[HSE06 hybrid DFT] Cs2 Hf1 S3 (Cmcm, orthorhombic): net magnetic moment μ = 0.00 μB/atom
[r2SCAN meta-GGA] In1 K2 Li3 S4 (Ibam, orthorhombic): net magnetic moment μ = 0.00 μB/atom